Calculations on BiSeO (space group I4/mmm) (under 6 GPa pressure) with EV93 yield a calculated energy band gap of 0.75 eV.
Calculations on chalcopyrite CuGaSe2 (space group I-42d) with rev-vdW-DF2 (remark: doubtful: the gap is so narrow that the bands may be crossed or inverted) yield a calculated energy band gap of 0.13 eV. When it is measured, the band gap is 1.71 eV (chalcopyrite).
Calculations on the yttrium oxide Y2O3 (space group Pbcn) with DD-r²SCANH yield a calculated energy band gap of 7.11 eV. In the lab, Y2O3 (Ia-3) shows a band gap of 5.6 eV (approximate value).
With GFN1-xTB (tight binding), we obtain for SnGeSi6 (space group Pmm2) (at 2 GPa) (remark: doubtful: the gap is so narrow that the bands may be crossed or inverted) a calculated energy band gap of 0.11 eV.
With GGA-PBEsol, we obtain for the La-Ag-Au compound La2AgAu (space group R-3m) a calculated energy band gap of 0.00 eV.
Calculations on Cd2Mg3S3Se2 (space group Imm2) with GW (G0W0@r²SCAN) (remark: doubtful: differences from other cells or methods may come from unequal k-meshes, smearings or other settings) yield a calculated energy band gap of 3.21 eV.
Calculations on the Cu-Ir-Ga compound Cu3Ir4Ga2 (space group P-3m1) with HISS yield a calculated energy band gap of 0.00 eV.
Calculations on the magnesium mercury zinc sulfide Mg2HgZn2S5 (space group R3m) (at the lattice parameters of Mg2HgZn2Se5) with r²SCAN yield a calculated energy band gap of 1.18 eV.
Calculations on the palladium indium fluoride Pd2InF8 (space group C2/m) (-0.5% [010] uniaxial strain) with HISS yield a calculated energy band gap of 0.00 eV.
Calculations on Hf2Zr2S3Se5 (space group P3m1) with HISS yield a calculated energy band gap of 1.27 eV.
Calculations on 2H-WS2 (space group P63/mmc) (+6.75% shear strain between [0001] and [1-100]) with r²SCAN+D3(BJ) yield a calculated energy band gap of 1.10 eV. Experiment gives unstrained WS2 (P63/mmc) a band gap of 1.35 eV (indirect).
Calculations on the yttrium ruthenium phosphide YRu2P2 (space group I4/mmm) with HSE yield a calculated energy band gap of 0.00 eV.
Calculations on LiMgZrAu (space group F-43m) with HSE yield a calculated energy band gap of 0.60 eV.
With GW (G0W0@r²SCAN), we obtain for SrVNO2 (space group Ima2) (at the lattice parameters of SrNbNO2) a calculated energy band gap of 3.02 eV.
Calculations on CsCl-type CoFe (+1.2% (110) biaxial strain) with PBEsol+DMFT yield a calculated energy band gap of 0.00 eV. As measured, unstrained CoFe (phase not stated) has a band gap of 0 eV (metallic, no gap).
Calculations on Sn6S2Se3Te (space group P2/m) (on the lattice of Pb6S2Se3Te) with GGA-PBEsol yield a calculated energy band gap of 0.00 eV.
With HSE, we obtain for the calcium magnesium oxide CaMgO2 (space group Pmmn) (+1.6% (001) biaxial strain) a calculated energy band gap of 5.72 eV.
With HSE, we obtain for the V-Mn-Al compound VMnAl (space group I4mm) a calculated energy band gap of 0.00 eV.
Calculations on the indium gallium phosphide In3Ga5P8 (space group P3m1) with N12-SX yield a calculated energy band gap of 1.62 eV.
With r²SCAN, we obtain for ZnPbBiSb (space group Cc) a calculated energy band gap of 0.00 eV.
Calculations on the calcium yttrium cobalt germanide CaYCo2Ge2 (space group C2/m) with HSE yield a calculated energy band gap of 0.00 eV.
With HISS, we obtain for Sc2C (space group R-3m) (remark: doubtful) a calculated energy band gap of 0.28 eV.
Calculations on Zr3Ga5 (space group Pmmm) (on the lattice of Ti3Ga5) with HSE12 yield a calculated energy band gap of 0.00 eV.
Calculations on MgCN2 (space group R-3m) (-1% (11-20) biaxial strain) with PBE0 yield a calculated energy band gap of 5.83 eV.